At the r2SCAN level, Pt$_2$CuGe$_4$ (space group R$\bar{3}$m) shows a states at Fermi level with spin-orbit coupling of 0.35 per eV per atom.
According to r2SCAN, HfPt$_9$Sn$_2$ (space group P4/mmm) has a unscreened plasma energy of free electrons of 2.01 eV, a least unscreened plasma energy over polarisations of 1.74 eV, a lowest plasmon of 22.92 eV, a sunlight absorbed by an opaque piece of 43 %, a daylight through a 10 nm film of 11 % and a width of hyperbolic range of 0.00 eV.
At the r2SCAN level, Sr$_3$Ir$_4$In$_4$ (space group I$\bar{4}$3m) shows a unscreened plasma energy of free electrons of 2.46 eV, a lowest plasmon of 11.69 eV, a plasmonic quality −ε1/ε2 at 633 nm of 0.17, a sunlight absorbed by an opaque piece of 47 %, a daylight through a 10 nm film of 40 % and a mean interband ε2 from 800 to 2500 nm of 29.
According to r2SCAN, CsKC$_2$ (space group Pnma) has a volume of 27 Å³ per atom.
At the r2SCAN+SOC level, Y12Co6Sn (space group Im-3) shows an orbital moments (spins along a, Y) of -0.004 μB and an orbital moments (spins along a, Co) of 0.044 μB.
At the r2SCAN+rVV10 level, Rb$_3$Ag$_3$MgCl$_8$ (space group R$\bar{3}$m) shows a distance to the next valence band of 0.00 eV.
At the r2SCAN+rVV10 level, (C$_2$H$_6$OS)(CHBr$_3$) (space group Cc) shows a hole mass (at 3° from [10−1]) of 3.5 m_e, a hole mass (at 17° from [101]) of 7.7 m_e and a hole mass (along b) of 47 m_e.
At the r2SCAN level, LaZnGa$_3$ (space group I4mm) shows a width of hyperbolic range of 0.00 eV and a mean interband ε2 from 800 to 2500 nm of 44.
At the r2SCAN level, CoNi$_3$Si$_4$ (space group P2$_1$/m) (remark: metallic, and in good metals electrons carry most of the heat) shows a bulk over shear modulus of 2.10, a longitudinal sound speed of 7.12 km/s, a transverse sound speed of 3.84 km/s, a mean sound speed of 4.29 km/s, a Debye temperature of 561 K and a minimum lattice thermal conductivity of 1.6 W/(m K).
At the r2SCAN level, Ba$_2$BiNbO$_6$ (space group R$\bar{3}$) shows a quadrupole coupling size (Bi) of 6.34 MHz, a highest NQR line (Bi) of 1.06 MHz, a field gradient Vzz (Nb) of 0.74 ×10²¹ V/m², a field gradient's asymmetry (Nb) of 0.00, a quadrupole coupling size (Nb) of 5.76 MHz and a highest NQR line (Nb) of 0.961 MHz.
At the r2SCAN level, LiCa$_3$SbO$_6$ (space group R$\bar{3}$c) shows a mean Bader basin volume (Li) of 3.3 Å³, a mean Bader basin volume (Ca) of 11.9 Å³, a mean Bader basin volume (Sb) of 8.5 Å³ and a mean Bader basin volume (O) of 15.0 Å³.
According to HSE06, TbDyCl$_3$ (space group C2/m) (remark: 4f levels left out) has a computed least direct gap of 1.36 eV.
According to r2SCAN, Ti$_3$Se$_4$ (space group P6$_3$/m) has a net moment of 0.0 μB per atom.
At the r2SCAN level, CaPt$_2$Al$_9$ (space group I4$_1$/amd) shows a permittivity at 633 nm (ε1) of -9.2 and a permittivity at 633 nm (ε2) of 31.
At the r2SCAN shifted to the HSE06 gap+SOC level, Pb$_2$CdO$_2$IBr (space group Cm) shows an onset of direct absorption at 1 per μm of 2.97 eV, a computed onset above band gap of 0.24 eV, an onset of direct absorption at 10 per μm of 3.63 eV, a direct absorption at 589 nm of 0.00 per μm and an efficiency of an ideal solar cell 0.5 μm thick by direct absorption of 4.5 %.
At the r2SCAN level, Sr$_2$IrAu$_3$Sn$_4$ (space group P$\bar{4}$m2) shows a mean Bader charge (Sr) of 1.46 e, a mean Bader charge (Ir) of -1.12 e, a mean Bader charge (Au) of -1.06 e and a mean Bader charge (Sn) of 0.34 e.
At the r2SCAN level, V6WGe (space group Amm2) shows a mean interband ε2 from 800 to 2500 nm of 53.
According to r2SCAN+rVV10, Ag$_2$PTeSe$_4$ (space group P1) has a width of hyperbolic range of 0.33 eV and a mean interband ε2 from 800 to 2500 nm of 6.3.
According to r2SCAN, Ni$_4$In$_3$Ga$_2$ (space group C2/m) has a reflectance (450 nm) of 47 %, a reflectance (550 nm) of 51 %, a reflectance (633 nm) of 53 % and a reflectance (650 nm) of 53 %.
At the r2SCAN level, NaCrNpO$_6$ (space group C2/c) shows an electron mass (along b) of 43 m_e.
At the r2SCAN level, VNi6In (space group P4/mmm) shows an energy of formation of -0.2 eV per atom.
According to r2SCAN+rVV10, K$_3$GaS$_3$ (space group P2$_1$/c) has a bulk modulus of 23 GPa.
According to HSE06, C$_{13}$H$_9$ClN$_2$O$_2$ (space group P2$_1$) has a computed least direct gap of 2.92 eV and a computed band gap with spin-orbit coupling of 2.84 eV.
At the r2SCAN level, CrFeAl (space group I4mm) shows a resistivity times mean free path along worst axis of 22.5 ×10⁻¹⁶ Ω m².